First-principles data

Compound	Space group	Method	Remark	Formation energy [eV/atom]
BiBa₂Cs₂Sb	P4̄m2	HSE06	-	-0.74
In₄N₃Sb	Pm	HSE06	-	0.30
V2Pd	Fd-3m	PBEsol	-	-0.09
Ti3S	R-3c	PBEsol	-	-0.68
GaAu₃Ba₂	Pmm2	HSE06	-	-0.67
Mg4Rh3Ni	R-3m	PET-OMat-S (machine-learned potential)	-	-0.39
LuLiOS	P4/nmm	r2SCAN	-	-2.67
InZnTiZr	P4mm	LDA	-	-0.29
CaS₂ (calcium disulfide)	I4/mcm	LDA	-	-1.71
IrPtNi2Si2	P4mm	HSE06	-	-0.69
Al₂MoW₃C₂	P3m1	TM	doubtful: it includes the strain energy of another functional's geometry	-0.06
Ir₂MoMg	P4/mmm	PBEsol	-	-0.33
Fe₂BaSbAs	I4mm	HSE06	doubtful: a missing or small moment may come from starting with too little spin, or none	0.15
AgYSe₂	C2	rSCAN	doubtful: it includes the strain energy of another functional's geometry	-1.42
Zn₃PtMg₃Ge₂	P6̄2m	PBEsol	-	-0.31
Zn₂CuMgO₄	Pmm2	r2SCAN-L	doubtful: it includes the strain energy of another functional's geometry	-1.51
CuIrScMg	F4̄3m	r2SCAN	-	-0.54
Co₂YP₂	I4/mmm	r2SCAN	-	-1.05
W₄TiHf	F4̄3m	r2SCAN	-	-0.06
AlBiF₆	R3̄	PET-MAD-S 1.6 (machine-learned potential)	doubtful: it relaxed to a cell whose proportions differ from the given one's by over 8%	-3.21
AlIn₃P₃Sb	R3m	PBEsol+SOC	doubtful: it includes the strain energy of another functional's geometry	-0.16
Nb3TiC2Ge2	P3m1	r2SCAN+SOC	-	-0.69
BaCdGa	P63/mmc	PET-OMAD-S (machine-learned potential)	-	-0.34
AlGa₃InP₅	R3m	r2SCAN+D3(BJ)+SOC	-	-0.51
AuPtRhTi	Pmmm	MS-B86bl	-	-0.71
CdZnLa₂	Pmm2	PET-MAD-S 1.6 (machine-learned potential)	-	-0.32
Mo₃Nb₂Al	Cmmm	HSE06	-	-0.09
Cd₇STe₆	R3̄m	PBEsol	-	-0.28
HgTi₂I₂Br₂	C2/m	PBEsol	-	-0.94
K2TlVSe4	I-42m	PET-OMat-S+D3(BJ) (machine-learned potential)	-	-0.85
GaInZrTi	P4mm	OFR2	-	-0.42
Hf₃TaC₄	Pm3̄m	LDA	doubtful: it includes the strain energy of another functional's geometry	-1.00